HfO<sub>2</sub>/Ge(001), Ge atom (bonded to 1 F at 1.72 Å, 1 O at 1.85 Å and 2 Ge at 2.46 to 2.50 Å; bonded to the added F; 0.6 Å into the Ge from the interface) at a Ge dangling bond (backed by two Ge and one O) with added F (charge 0; 0.2 Å into the amorphous HfO2 from the interface) in a stack by HSE06 ΔSCF (remark: atoms' shifts narrowly missed their lab check; one small model of the interface) => BE(Ge 2p) − mean BE(Ge 2p inside defect-free Ge) 1.38 eV
monoclinic ZrO<sub>2</sub> [P2<sub>1</sub>/c], (Ge<sub>Zr</sub> + Sc<sub>Zr</sub>) complex, charge -1, atom: Ge with 6 O at 1.86 to 2.23 Å, part of the defect by PBEsol ΔSCF on r2SCAN geometries (remark: such values missed their lab check) => ΔE<sub>B</sub>(Ge 2p) relative to Ge_Zr (q = 0) -0.15 eV